Computed values

- Cd₆S₅Te (No. 146), +1% uniaxial strain along [1-100], other dimensions held: Stillinger-Weber (force field) energy relative to the unstrained cell 0.869 meV/atom, uniaxial stress, positive in tension 1.058 GPa
- δ-GaSe, +2.4% uniaxial strain along [1-100]: rev-vdW-DF2 energy relative to the unstrained cell 3.420 meV/atom, uniaxial stress, positive in tension 1.911 GPa